Relaxed structures from a DFT study of these cases, among others:
- the reaction 1/2 S2(g) → S(surface) on initially bare Ni(100), after adsorbing 1.0 S per nm²
- the reaction S(g) → S(surface) on initially bare Ni(100), after adsorbing 1.0 S per nm²
- the reaction H2S(g) → S(surface) + H2(g) on initially bare Ni(100), after adsorbing 1.0 S per nm²
- the removal of one surface atom as Ni(g) on initially bare Ni(100), after adsorbing 1.0 S per nm²
- the removal of one surface atom as Ni(g) on bare Ni(100)
- the reaction 1/2 S2(g) → S(surface) on initially bare Ni(100), after adsorbing 4.2 S per nm²
- the reaction S(g) → S(surface) on initially bare Ni(100), after adsorbing 4.2 S per nm²
- the reaction H2S(g) → S(surface) + H2(g) on initially bare Ni(100), after adsorbing 4.2 S per nm²

They can include metastable forms and reference structures, such as a clean host or a free molecule. Learned potentials proposed many of the starting structures, and made any amorphous part.

The surface at one coverage (Ni80S, net moment 60 μB), relaxed in r2SCAN+rVV10 with the first 32 atoms held:
81
Lattice="9.8011 0 0 0 9.8011 0 0 0 26" pbc="T T F"
Ni 1.225 1.225 2
Ni 3.675 1.225 2
Ni 6.126 1.225 2
Ni 8.576 1.225 2
Ni 1.225 3.675 2
Ni 3.675 3.675 2
Ni 6.126 3.675 2
Ni 8.576 3.675 2
Ni 1.225 6.126 2
Ni 3.675 6.126 2
Ni 6.126 6.126 2
Ni 8.576 6.126 2
Ni 1.225 8.576 2
Ni 3.675 8.576 2
Ni 6.126 8.576 2
Ni 8.576 8.576 2
Ni 0 0 3.733
Ni 2.45 0 3.733
Ni 4.901 0 3.733
Ni 7.351 0 3.733
Ni 0 2.45 3.733
Ni 2.45 2.45 3.733
Ni 4.901 2.45 3.733
Ni 7.351 2.45 3.733
Ni 0 4.901 3.733
Ni 2.45 4.901 3.733
Ni 4.901 4.901 3.733
Ni 7.351 4.901 3.733
Ni 0 7.351 3.733
Ni 2.45 7.351 3.733
Ni 4.901 7.351 3.733
Ni 7.351 7.351 3.733
Ni 1.226 1.221 5.481
Ni 3.676 1.226 5.476
Ni 6.125 1.226 5.476
Ni 8.576 1.221 5.481
Ni 1.226 3.679 5.481
Ni 3.676 3.674 5.476
Ni 6.125 3.675 5.476
Ni 8.576 3.679 5.481
Ni 1.224 6.127 5.487
Ni 3.672 6.125 5.481
Ni 6.13 6.125 5.481
Ni 8.577 6.127 5.487
Ni 1.224 8.575 5.487
Ni 3.672 8.576 5.481
Ni 6.13 8.576 5.481
Ni 8.577 8.575 5.487
Ni 4.901 0.003 7.227
Ni 0 2.45 7.218
Ni 2.453 2.45 7.227
Ni 4.901 2.45 7.229
Ni 7.348 2.45 7.227
Ni 0 4.903 7.238
Ni 2.448 4.902 7.238
Ni 4.901 4.898 7.227
Ni 7.353 4.903 7.238
Ni 0 7.351 7.222
Ni 2.448 7.351 7.239
Ni 4.901 7.351 7.218
Ni 7.353 7.351 7.238
Ni 0 9.799 7.238
Ni 2.449 9.799 7.238
Ni 7.353 9.799 7.238
Ni 1.222 1.24 8.896
Ni 3.673 1.223 8.9
Ni 6.128 1.223 8.9
Ni 8.578 1.24 8.896
Ni 1.222 3.66 8.896
Ni 3.673 3.678 8.9
Ni 6.128 3.678 8.9
Ni 8.578 3.66 8.896
Ni 3.69 6.128 8.896
Ni 6.111 6.129 8.896
Ni 3.691 8.574 8.896
Ni 6.11 8.574 8.896
Ni 1.254 6.097 8.974
Ni 8.547 6.097 8.974
Ni 1.254 8.605 8.973
Ni 8.547 8.605 8.974
S 0 7.351 10.263

The surface at one coverage (Ni80S4, net moment 58.2 μB), relaxed in r2SCAN+rVV10 with the first 32 atoms held:
84
Lattice="9.8011 0 0 0 9.8011 0 0 0 26" pbc="T T F"
Ni 1.225 1.225 2
Ni 3.675 1.225 2
Ni 6.126 1.225 2
Ni 8.576 1.225 2
Ni 1.225 3.675 2
Ni 3.675 3.675 2
Ni 6.126 3.675 2
Ni 8.576 3.675 2
Ni 1.225 6.126 2
Ni 3.675 6.126 2
Ni 6.126 6.126 2
Ni 8.576 6.126 2
Ni 1.225 8.576 2
Ni 3.675 8.576 2
Ni 6.126 8.576 2
Ni 8.576 8.576 2
Ni 0 0 3.733
Ni 2.45 0 3.733
Ni 4.901 0 3.733
Ni 7.351 0 3.733
Ni 0 2.45 3.733
Ni 2.45 2.45 3.733
Ni 4.901 2.45 3.733
Ni 7.351 2.45 3.733
Ni 0 4.901 3.733
Ni 2.45 4.901 3.733
Ni 4.901 4.901 3.733
Ni 7.351 4.901 3.733
Ni 0 7.351 3.733
Ni 2.45 7.351 3.733
Ni 4.901 7.351 3.733
Ni 7.351 7.351 3.733
Ni 1.226 1.225 5.482
Ni 3.675 1.225 5.482
Ni 6.126 1.225 5.482
Ni 8.576 1.225 5.482
Ni 1.226 3.676 5.482
Ni 3.675 3.676 5.482
Ni 6.126 3.676 5.482
Ni 8.575 3.676 5.482
Ni 1.226 6.125 5.482
Ni 3.675 6.125 5.482
Ni 6.126 6.125 5.482
Ni 8.576 6.125 5.482
Ni 1.226 8.577 5.482
Ni 3.675 8.576 5.482
Ni 6.126 8.576 5.482
Ni 8.576 8.576 5.482
Ni 0 0 7.226
Ni 2.45 0 7.232
Ni 4.901 0 7.226
Ni 7.351 0 7.232
Ni 0 2.45 7.193
Ni 2.45 2.45 7.226
Ni 4.901 2.45 7.193
Ni 7.351 2.45 7.226
Ni 0 4.901 7.226
Ni 2.45 4.901 7.232
Ni 4.901 4.901 7.226
Ni 7.351 4.901 7.232
Ni 0 7.351 7.193
Ni 2.45 7.351 7.226
Ni 4.901 7.351 7.193
Ni 7.351 7.351 7.226
Ni 1.242 1.208 8.941
Ni 3.659 1.208 8.941
Ni 6.142 1.208 8.941
Ni 8.559 1.208 8.941
Ni 1.242 3.692 8.941
Ni 3.659 3.692 8.941
Ni 6.143 3.692 8.941
Ni 8.559 3.692 8.941
Ni 1.242 6.109 8.941
Ni 3.659 6.109 8.941
Ni 6.142 6.109 8.941
Ni 8.559 6.109 8.941
Ni 1.242 8.593 8.941
Ni 3.659 8.593 8.941
Ni 6.143 8.593 8.941
Ni 8.559 8.593 8.941
S 0 2.45 10.248
S 4.901 2.45 10.248
S 0 7.351 10.248
S 4.901 7.351 10.248

The surface at one coverage (Ni80S8, net moment 52.6 μB), relaxed in r2SCAN+rVV10 with the first 32 atoms held:
88
Lattice="9.8011 0 0 0 9.8011 0 0 0 26" pbc="T T F"
Ni 1.225 1.225 2
Ni 3.675 1.225 2
Ni 6.126 1.225 2
Ni 8.576 1.225 2
Ni 1.225 3.675 2
Ni 3.675 3.675 2
Ni 6.126 3.675 2
Ni 8.576 3.675 2
Ni 1.225 6.126 2
Ni 3.675 6.126 2
Ni 6.126 6.126 2
Ni 8.576 6.126 2
Ni 1.225 8.576 2
Ni 3.675 8.576 2
Ni 6.126 8.576 2
Ni 8.576 8.576 2
Ni 0 0 3.733
Ni 2.45 0 3.733
Ni 4.901 0 3.733
Ni 7.351 0 3.733
Ni 0 2.45 3.733
Ni 2.45 2.45 3.733
Ni 4.901 2.45 3.733
Ni 7.351 2.45 3.733
Ni 0 4.901 3.733
Ni 2.45 4.901 3.733
Ni 4.901 4.901 3.733
Ni 7.351 4.901 3.733
Ni 0 7.351 3.733
Ni 2.45 7.351 3.733
Ni 4.901 7.351 3.733
Ni 7.351 7.351 3.733
Ni 1.225 1.225 5.474
Ni 3.675 1.225 5.474
Ni 6.126 1.225 5.474
Ni 8.576 1.225 5.474
Ni 1.225 3.675 5.474
Ni 3.675 3.675 5.474
Ni 6.126 3.675 5.474
Ni 8.576 3.675 5.474
Ni 1.225 6.126 5.474
Ni 3.675 6.126 5.474
Ni 6.126 6.126 5.474
Ni 8.576 6.126 5.474
Ni 1.225 8.576 5.474
Ni 3.675 8.576 5.474
Ni 6.126 8.576 5.474
Ni 8.576 8.576 5.474
Ni 0 0 7.205
Ni 2.45 0 7.182
Ni 4.901 0 7.205
Ni 7.351 0 7.182
Ni 0 2.45 7.182
Ni 2.45 2.45 7.204
Ni 4.901 2.45 7.182
Ni 7.351 2.45 7.204
Ni 0 4.9 7.204
Ni 2.45 4.9 7.182
Ni 4.901 4.9 7.204
Ni 7.351 4.9 7.182
Ni 0 7.351 7.182
Ni 2.45 7.351 7.204
Ni 4.901 7.351 7.182
Ni 7.351 7.351 7.204
Ni 1.225 1.225 8.968
Ni 3.675 1.225 8.968
Ni 6.126 1.225 8.968
Ni 8.576 1.225 8.968
Ni 1.225 3.675 8.968
Ni 3.675 3.675 8.968
Ni 6.126 3.675 8.968
Ni 8.576 3.675 8.968
Ni 1.225 6.125 8.968
Ni 3.675 6.125 8.968
Ni 6.126 6.125 8.968
Ni 8.576 6.125 8.968
Ni 1.225 8.576 8.968
Ni 3.675 8.576 8.968
Ni 6.126 8.576 8.968
Ni 8.576 8.576 8.968
S 0 0 10.291
S 4.901 0 10.291
S 2.45 2.45 10.291
S 7.351 2.45 10.291
S 0 4.9 10.291
S 4.901 4.9 10.291
S 2.45 7.351 10.291
S 7.351 7.351 10.291

The surface at one coverage (Ni80S12, net moment 49.5 μB), relaxed in r2SCAN+rVV10 with the first 32 atoms held:
92
Lattice="9.8011 0 0 0 9.8011 0 0 0 26" pbc="T T F"
Ni 1.225 1.225 2
Ni 3.675 1.225 2
Ni 6.126 1.225 2
Ni 8.576 1.225 2
Ni 1.225 3.675 2
Ni 3.675 3.675 2
Ni 6.126 3.675 2
Ni 8.576 3.675 2
Ni 1.225 6.126 2
Ni 3.675 6.126 2
Ni 6.126 6.126 2
Ni 8.576 6.126 2
Ni 1.225 8.576 2
Ni 3.675 8.576 2
Ni 6.126 8.576 2
Ni 8.576 8.576 2
Ni 0 0 3.733
Ni 2.45 0 3.733
Ni 4.901 0 3.733
Ni 7.351 0 3.733
Ni 0 2.45 3.733
Ni 2.45 2.45 3.733
Ni 4.901 2.45 3.733
Ni 7.351 2.45 3.733
Ni 0 4.901 3.733
Ni 2.45 4.901 3.733
Ni 4.901 4.901 3.733
Ni 7.351 4.901 3.733
Ni 0 7.351 3.733
Ni 2.45 7.351 3.733
Ni 4.901 7.351 3.733
Ni 7.351 7.351 3.733
Ni 3.696 3.696 5.446
Ni 1.226 1.226 5.453
Ni 3.694 1.212 5.465
Ni 6.116 1.206 5.475
Ni 8.586 1.21 5.46
Ni 1.212 3.694 5.465
Ni 6.117 3.677 5.464
Ni 8.59 3.685 5.475
Ni 1.206 6.116 5.475
Ni 3.677 6.117 5.464
Ni 6.126 6.126 5.501
Ni 8.573 6.123 5.492
Ni 1.21 8.586 5.46
Ni 3.685 8.59 5.475
Ni 6.123 8.573 5.492
Ni 8.565 8.565 5.496
Ni 2.548 2.548 7.102
Ni 7.309 2.488 7.138
Ni 2.488 7.309 7.138
Ni 4.916 2.417 7.239
Ni 2.417 4.916 7.239
Ni 4.881 4.881 7.178
Ni 7.352 4.887 7.224
Ni 7.345 7.345 7.24
Ni 4.887 7.352 7.224
Ni 2.472 0.03 7.263
Ni 0.03 2.472 7.263
Ni 9.797 4.885 7.265
Ni 9.737 7.301 7.265
Ni 7.301 9.737 7.265
Ni 4.885 9.797 7.265
Ni 9.784 9.784 7.318
S 8.396 1.301 8.512
S 1.3 8.396 8.512
S 1.564 1.564 8.611
Ni 3.685 3.685 9.033
Ni 6.081 3.67 8.97
Ni 8.532 6.045 9.037
Ni 3.67 6.081 8.97
Ni 6.099 6.099 8.959
Ni 6.045 8.532 9.037
Ni 3.674 1.226 9.195
Ni 6.231 1.199 9.193
Ni 8.517 3.523 9.163
Ni 1.226 3.674 9.195
Ni 1.199 6.231 9.193
Ni 3.523 8.517 9.163
Ni 8.499 8.499 9.344
S 7.242 4.855 10.328
S 4.855 7.242 10.328
S 4.95 2.506 10.384
S 2.506 4.95 10.383
Ni 8.729 1.027 10.643
Ni 1.027 8.73 10.643
S 9.521 6.996 10.727
S 6.995 9.521 10.727
Ni 1.389 1.389 10.795
S 9.747 3.03 10.936
S 3.029 9.747 10.936
S 0.239 0.239 12.193

The surface at one coverage (Ni80S16, net moment 41.8 μB), relaxed in r2SCAN+rVV10 with the first 32 atoms held:
96
Lattice="9.8011 0 0 0 9.8011 0 0 0 26" pbc="T T F"
Ni 1.225 1.225 2
Ni 3.675 1.225 2
Ni 6.126 1.225 2
Ni 8.576 1.225 2
Ni 1.225 3.675 2
Ni 3.675 3.675 2
Ni 6.126 3.675 2
Ni 8.576 3.675 2
Ni 1.225 6.126 2
Ni 3.675 6.126 2
Ni 6.126 6.126 2
Ni 8.576 6.126 2
Ni 1.225 8.576 2
Ni 3.675 8.576 2
Ni 6.126 8.576 2
Ni 8.576 8.576 2
Ni 0 0 3.733
Ni 2.45 0 3.733
Ni 4.901 0 3.733
Ni 7.351 0 3.733
Ni 0 2.45 3.733
Ni 2.45 2.45 3.733
Ni 4.901 2.45 3.733
Ni 7.351 2.45 3.733
Ni 0 4.901 3.733
Ni 2.45 4.901 3.733
Ni 4.901 4.901 3.733
Ni 7.351 4.901 3.733
Ni 0 7.351 3.733
Ni 2.45 7.351 3.733
Ni 4.901 7.351 3.733
Ni 7.351 7.351 3.733
Ni 3.674 3.675 5.444
Ni 8.575 8.575 5.444
Ni 1.227 1.226 5.471
Ni 3.662 1.222 5.466
Ni 6.132 1.231 5.453
Ni 8.575 1.239 5.472
Ni 1.222 3.662 5.467
Ni 6.139 3.674 5.472
Ni 8.571 3.67 5.475
Ni 1.231 6.131 5.453
Ni 3.674 6.139 5.472
Ni 6.127 6.127 5.471
Ni 8.563 6.123 5.466
Ni 1.239 8.575 5.472
Ni 3.67 8.571 5.475
Ni 6.123 8.563 5.467
Ni 0.006 0.007 7.218
Ni 4.928 0.025 7.211
Ni 4.88 2.473 7.203
Ni 0.027 4.925 7.211
Ni 2.475 4.882 7.205
Ni 4.907 4.908 7.218
Ni 9.781 7.374 7.203
Ni 7.375 9.782 7.205
Ni 2.44 2.439 7.265
Ni 7.319 2.42 7.312
Ni 9.776 2.453 7.29
Ni 7.353 4.874 7.29
Ni 2.418 7.32 7.312
Ni 7.34 7.34 7.265
Ni 4.876 7.354 7.291
Ni 2.452 9.775 7.29
S 3.732 1.194 8.601
S 1.203 3.73 8.604
S 8.633 6.095 8.601
S 6.104 8.631 8.604
S 8.571 1.172 8.652
S 6.065 3.672 8.651
S 3.671 6.073 8.652
S 1.164 8.572 8.651
Ni 2.719 2.706 9.765
Ni 7.619 7.606 9.765
Ni 2.208 0.236 10.032
Ni 0.238 2.216 10.039
Ni 7.552 2.66 9.968
Ni 7.109 5.136 10.032
Ni 5.139 7.117 10.04
Ni 2.652 7.56 9.969
Ni 4.375 1.205 10.771
Ni 5.275 3.497 10.841
Ni 1.234 4.364 10.8
Ni 9.276 6.104 10.77
Ni 0.374 8.398 10.841
Ni 6.135 9.265 10.801
Ni 8.396 0.416 10.857
Ni 3.495 5.316 10.857
S 8.889 3.978 11.182
S 3.988 8.879 11.183
S 0.677 0.672 11.525
S 6.417 1.533 11.494
S 5.578 5.573 11.525
S 1.516 6.433 11.494
S 3.267 3.319 11.708
S 8.166 8.221 11.708
